Simulation summary

crystal & space group & theory & volume [Å³ per atom] \\
\hline
Ca₂(O₂)Cl₂ & #12 & r2SCAN+rVV10 & 19.2 \\
Cd2GeSiAs4 & I-4 & r2SCAN+rVV10 & 24.3 \\
GaSn₂Bi & #122 & r2SCAN+rVV10 & 33.3 \\
Cs₂Hf(O₂)F₄ & #5 & r2SCAN+rVV10 & 19.6 \\
Hg₃Mo₈Se₁₆ & #166 & r2SCAN+rVV10 & 22.3 \\
NbCuGa2 & P4/mmm & DFT-r2SCAN & 14.7 \\
Nb₄C₃O₂ & #8 & DFT-r2SCAN & 11.9 \\
VH & Cccm & DFT-r2SCAN & 8.4 \\
CoZn₂Al₆ & #139 & DFT-r2SCAN & 16.4 \\
Cu₂FeRhO₄ & #10 & r2SCAN+U & 11.5 \\
Mg₂Ti₂WN₅ & #194 & DFT-r2SCAN & 9.7 \\
CaY₃O₂N₂ & #123 & DFT-r2SCAN & 14.2 \\